DFT results

crystal & space group & functional & computed electronic band gap [eV] \\
\hline
ZrTiSe4Br4 & C2 & r²SCANh & 1.7 \\
WMo2S4Te2 & Cm & HSE06+D3(BJ) & 1.2 \\